Relaxed structures from a DFT study of the recoil ejection of F from the surface of a rearranged form of bare monoclinic HfO2(001), then modified (O replaced by 2 F: 0.9 per nm²)

They can include metastable forms, forms that only their symmetry keeps from distorting, and reference structures, such as a clean host or a free molecule. Many lattices were held, and may come from another functional. Learned potentials proposed many of the starting structures, and made any amorphous part.

A slab (2 F, 32 Hf and 63 O atoms), relaxed in r2SCAN with the first 24 atoms held:
97
Lattice="10.179 0 0 0 10.3684 0 0 0 24.3" pbc="T T F"
O 4.043 3.686 2
O 9.132 3.686 2
O 4.043 8.87 2
O 9.132 8.87 2
O 1.29 1.035 2.263
O 6.38 1.035 2.263
O 1.29 6.219 2.263
O 6.38 6.219 2.263
Hf 2.806 4.949 2.895
Hf 7.896 4.949 2.895
Hf 2.806 10.133 2.895
Hf 7.896 10.133 2.895
Hf 0.106 2.399 3.099
Hf 5.196 2.399 3.099
Hf 0.106 7.583 3.099
Hf 5.196 7.583 3.099
O 1.55 3.67 3.667
O 6.64 3.67 3.667
O 1.55 8.854 3.667
O 6.64 8.854 3.667
O 3.633 1.3 3.998
O 8.723 1.3 3.998
O 3.633 6.484 3.998
O 8.723 6.484 3.998
O 3.923 3.98 4.558
O 9.01 3.976 4.582
O 3.913 9.151 4.596
O 9.001 9.171 4.606
O 0.862 1.609 4.997
O 5.959 1.598 4.973
O 0.863 6.792 5.006
O 5.957 6.79 4.994
Hf 2.482 2.804 5.446
Hf 7.567 2.795 5.454
Hf 2.456 8.005 5.479
Hf 7.549 7.997 5.464
Hf 4.772 0.218 5.808
Hf 9.827 0.253 5.831
Hf 4.738 5.415 5.81
Hf 9.841 5.405 5.825
O 1.224 4.158 6.292
O 6.338 4.19 6.255
O 6.327 9.335 6.304
O 1.22 9.375 6.299
O 3.204 1.278 6.692
O 8.259 1.276 6.686
O 3.168 6.478 6.731
O 8.279 6.493 6.736
O 3.611 3.831 7.081
O 8.713 3.838 7.158
O 3.551 8.997 7.208
O 8.666 9.012 7.218
O 5.591 0.986 7.602
O 0.461 1.029 7.707
O 0.42 6.16 7.698
O 5.503 6.157 7.687
Hf 2.088 4.944 8.073
Hf 7.149 4.932 8.055
Hf 2.056 10.139 8.083
Hf 7.157 10.158 8.116
Hf 4.411 2.405 8.39
Hf 9.507 2.494 8.534
Hf 4.265 7.509 8.528
Hf 9.356 7.535 8.465
O 6.025 3.526 8.863
O 0.747 8.766 8.923
O 0.912 3.656 9.044
O 5.766 8.885 8.957
O 2.897 1.267 9.283
O 8.045 1.281 9.305
O 2.729 6.382 9.4
O 7.783 6.488 9.355
O 3.396 3.841 9.62
O 8.274 4 9.77
O 3.057 9.1 9.876
O 8.146 9.142 9.895
O 5.303 1.578 10.239
O 10.174 6.71 10.445
O 5.032 6.808 10.367
O 0.13 1.772 10.478
Hf 1.963 2.659 10.747
Hf 6.783 2.859 10.835
Hf 1.434 8.087 10.753
Hf 6.481 8.109 10.803
Hf 4.086 0.201 10.927
Hf 9.036 0.33 10.983
Hf 3.813 5.217 11.062
Hf 8.614 5.653 11.055
O 5.445 4.181 11.514
O 0.344 9.412 11.629
O 5.418 9.396 11.786
O 2.851 1.297 11.908
O 7.717 1.385 11.903
O 2.26 4.247 11.85
F 2.721 7.005 11.951
O 7.588 6.963 11.982
F 8.152 4.104 12.258
